Relaxed structures from a DFT study of Ga on Al's site next to Hf on Al's site in AlN (P63mc)

They can include metastable forms, forms that only their symmetry keeps from distorting, and reference structures, such as a clean host or a free molecule. Many lattices were held, and may come from another functional. Learned potentials proposed many of the starting structures, and made any amorphous part.

A supercell with the defect (78 Al, 1 Ga, 1 Hf and 80 N atoms, net moment 1 μB), relaxed in HSE06:
160
Lattice="-12.4285 0 0 6.2142 -5.3817 9.9579 -1.5536 13.4542 0" pbc="T T T"
Al -12.435 1.805 0.015
Al -9.303 1.814 0.011
Al -3.12 1.806 0.01
Al -7.764 4.492 0.007
Al -9.317 7.173 0.004
Al -6.215 7.178 0.003
Al -1.559 9.816 0.037
Ga -12.42 12.582 0.033
Al -3.127 12.578 0.035
N -7.773 -0.896 1.897
N -4.657 -0.895 1.896
N -1.561 -0.894 1.924
N -9.315 1.796 1.911
N -6.215 1.789 1.898
N -3.113 1.797 1.911
N -0.001 1.795 1.914
N -10.878 4.477 1.892
N -7.766 4.491 1.916
N -4.66 4.477 1.892
N -1.553 4.484 1.898
N -9.319 7.174 1.913
N -6.215 7.176 1.912
N -3.103 7.176 1.891
N -0.003 7.178 1.892
N -1.553 9.849 1.927
N -10.882 9.872 1.89
N -7.768 9.876 1.884
N -4.653 9.873 1.89
N -10.871 -0.896 1.975
Al -10.873 0.909 2.509
Al -7.767 0.897 2.494
Al -4.661 0.897 2.492
Al -1.557 0.902 2.499
Al -9.325 3.587 2.487
Al -6.208 3.581 2.481
Al -3.106 3.588 2.49
Al -0.003 3.588 2.492
Al -10.888 6.27 2.464
Al -7.766 6.28 2.504
Al -4.648 6.269 2.464
Al -1.553 6.278 2.482
Al -9.323 8.985 2.466
Al -6.212 8.987 2.466
Al -3.113 8.965 2.499
Al 0.006 8.967 2.501
Al -10.867 11.656 2.511
Al -7.767 11.67 2.478
Al -4.665 11.661 2.501
Al -1.562 11.652 2.502
N -9.317 -1.794 4.405
N -6.214 -1.774 4.371
N -3.109 -1.793 4.396
N -0.004 -1.798 4.401
N -7.768 0.9 4.393
N -4.657 0.896 4.39
N -1.553 0.897 4.398
N 1.55 0.899 4.404
N -9.331 3.583 4.384
N -6.204 3.579 4.379
N -3.102 3.585 4.39
N -0.003 3.585 4.393
N -7.766 6.285 4.449
N -4.631 6.263 4.35
N -1.552 6.275 4.379
N 1.525 6.264 4.351
N -9.322 8.993 4.353
N -6.212 8.994 4.353
N -3.114 8.97 4.396
N 0.008 8.971 4.4
Al -9.381 7.202 4.891
Al -6.151 7.203 4.891
Al -7.765 -0.894 4.983
Al -4.66 -0.896 4.982
Al -1.555 -0.898 4.985
Al 1.551 -0.901 4.983
Al -9.325 1.788 4.983
Al -6.209 1.785 4.98
Al -3.106 1.792 4.98
Al -0.003 1.792 4.985
Al -7.766 4.443 4.958
Al -4.655 4.48 4.967
Al -1.553 4.485 4.977
Al 1.548 4.483 4.972
Al -3.095 7.174 4.969
Al -0.009 7.175 4.973
Al -7.768 9.887 4.952
Al -4.666 9.871 4.995
Al -1.554 9.864 4.985
Al 1.562 9.869 5.001
N -6.216 -3.531 6.831
N -6.024 7.238 6.761
N 2.922 7.236 6.76
N -3.117 -3.579 6.891
N 0 -3.589 6.884
N 3.123 -3.583 6.897
N -7.771 -0.889 6.88
N -4.652 -0.893 6.882
N -1.552 -0.896 6.885
N 1.548 -0.905 6.884
N -6.199 1.767 6.879
N -3.103 1.791 6.882
N -0.003 1.79 6.885
N 3.092 1.767 6.881
N -7.767 4.356 6.854
N -4.657 4.474 6.871
N -1.553 4.482 6.881
N 1.552 4.479 6.878
N -3.069 7.179 6.865
N -0.031 7.18 6.87
Al -4.586 6.271 7.444
Hf -7.767 6.411 7.386
Al -6.214 -1.774 7.46
Al -3.104 -1.794 7.473
Al -0.003 -1.798 7.47
Al 3.11 -1.794 7.469
Al -7.769 0.895 7.466
Al -4.648 0.888 7.473
Al -1.553 0.893 7.472
Al 1.544 0.882 7.471
Al -6.197 3.546 7.469
Al 3.091 3.546 7.471
Al -3.102 3.579 7.467
Al -0.003 3.58 7.469
Al -1.551 6.278 7.469
Al 1.486 6.275 7.457
Al -6.263 8.98 7.489
Al -3.115 8.973 7.464
Al 0.009 8.975 7.466
Al 3.16 8.974 7.501
N -4.628 6.262 9.338
N -1.553 -4.485 9.368
N 1.552 -4.482 9.369
N 4.644 -4.466 9.41
N -4.645 -4.417 9.389
N -6.217 -1.787 9.364
N -3.097 -1.779 9.376
N -0.004 -1.794 9.374
N 3.104 -1.786 9.371
N -4.655 0.896 9.375
N -1.551 0.901 9.375
N 1.547 0.894 9.374
N 4.66 0.898 9.367
N -6.213 3.58 9.367
N -3.106 3.584 9.369
N 0.002 3.59 9.37
N 3.101 3.574 9.368
N -1.55 6.281 9.367
N 1.553 6.286 9.357
N -7.813 6.223 9.462
Al -1.553 4.489 9.948
Al -0.001 -3.59 9.954
Al -4.661 -0.902 9.953
Al 1.551 -0.901 9.953
Al 4.659 -0.897 9.955
Al -6.213 1.787 9.954
Al 3.104 1.784 9.954
Al -4.661 4.48 9.952
Al 1.558 4.49 9.951
Al -3.1 7.18 9.957
Al 0 7.182 9.957
